First-principles data

formula & space group & case & method & remark & result \\
\hline
aqueous cleavage of the Ge-O bond of Ge(GeH3)2(OH)-OGeH3 (a cluster model of germanium's native oxide) by H2O2 (keeping its O-O bond) & - & explicit solvation by 3 further H2O, 1 mol dm⁻³ etchant, by an associative mechanism & r2SCAN-D4/SMD//B3LYP-D4 & this method missed its lab check & Gibbs energy of the reactant complex relative to the separated reactants (25 °C) 8.5 kJ/mol; Gibbs energy of the first intermediate relative to the separated reactants (adduct, 25 °C) 68.7 kJ/mol; Gibbs energy of the second intermediate relative to the separated reactants (adduct, 25 °C) 66.4 kJ/mol; Gibbs energy of the third transition state relative to the separated reactants (Ge-O breaks and 2 H transfers, 25 °C) 66.4 kJ/mol; Gibbs energy of the product complex relative to the separated reactants (25 °C) 11.3 kJ/mol \\
ZnO in the flat-layer P6_3/mmc-type hexagonal structure (planarity imposed), 8.33% of cation sites occupied by Cd & - & Zn$_{44}$Cd$_{4}$O$_{48}$ SQS supercell, one configuration, coherent with wurtzite (0001) at -3% biaxial strain & PBEsol & not checked against measurements & energy relative to the wurtzite film 334.4 meV per formula unit \\
α-quartz GeO$_{2}$ & - & Al–P defect pair (Al$_{Ge}$–P$_{Ge}$), most favourable atomic arrangement for each defect charge & DD-r2SCAN & the supercell may bias an open shell's anisotropy; not checked against measurements & lowest principal value of the elastic dipole (positive if it expands the crystal) (charge +1, Fermi level at the valence band top) -3.2 eV; middle principal value of the elastic dipole (positive if it expands the crystal) (charge +1, Fermi level at the valence band top) -2.5 eV; highest principal value of the elastic dipole (positive if it expands the crystal) (charge +1, Fermi level at the valence band top) 0.9 eV \\
the reaction Hf(NH3)F* → HfF* + NH3* on Hf/N-terminated HfN(100) & - & - & rev-vdW-DF2 & - & Hf-N distance in the transition state (breaking bond) 3.75 Å; magnitude of the transition state's imaginary frequency (rigid slab) 228 cm-1; net Bader charge on the adsorbate in the transition state -0.21 e; zero-point correction to the forward barrier -0.03 eV \\
bare monoclinic ZrO2(001) & - & ordered monolayer of the sulfonic acid C4H10O3S (R-SO3H → RSO3* + H*, R = butyl, H* on a surface anion) & rev-vdW-DF2 & this kind of calculation missed its lab check; at one density or more, includes a rearrangement of the surface & packing density with the lowest energy per molecule (out of 2.48 and 3.73) 2.48 molecules/nm² \\
wurtzite ZnO & - & Ag–vacancy defect pair (Ag$_{Zn}$–V$_{O}$), charge +2, spin 1/2, about Cs symmetry, nucleus: O with 4 Zn at 1.90 to 2.08 Å, 3.02 Å from the atom with the most spin & HSE06 & - & isotropic ¹⁷O hyperfine coupling a -10.3 MHz; axial ¹⁷O hyperfine coupling b (A∥ = a + 2b) -2.43 MHz; quadrupole coupling eQVzz/h of ¹⁷O -0.82 MHz; field-gradient asymmetry η 0.10; net spin on the atom (in its Voronoi cell) 0.015 electrons; net s spin on the atom (in its PAW sphere) 0.001 electrons \\
adsorbed Fe monomer on clean W$_{2}$N(001) in the tetragonal β-Mo$_{2}$N-type phase & - & - & transition-state theory on r2SCAN+rVV10 with rev-vdW-DF2's prefactor & this method missed its lab check on barriers; the adatom is only metastable, as it can enter the surface; the adatom is metastable, as it's lower once it enters or rearranges the surface; the slab's magnetism may be an artefact; the surface is metastable, as it has a lower form & rate per path of hopping in the easiest direction (25 °C) 7.6e-06 s⁻¹; rate per path of hopping in the easiest direction (100 °C) 0.028 s⁻¹; rate per path of hopping in the easiest direction (250 °C) 320 s⁻¹; rate per path of hopping in the easiest direction (400 °C) 57000 s⁻¹ \\
monoclinic HfO$_{2}$ & P2$_{1}$/c & C–Sn defect pair (C$_{O}$–Sn$_{Hf}$), charge +1, spin 1/2, on the O site with 3 Hf at a mean 2.08 Å, about C1 symmetry, nucleus: O with 4 Hf at 2.11 to 2.25 Å, 2.7 Å from the atom with the most spin & r2SCAN on HSE06 geometries & this charge is never the stable one; in a test radical the isotropic part was over 25% off the all-electron value & isotropic ¹⁷O hyperfine coupling a -10.9 MHz; axial ¹⁷O hyperfine coupling b (A∥ = a + 2b) -3.20 MHz \\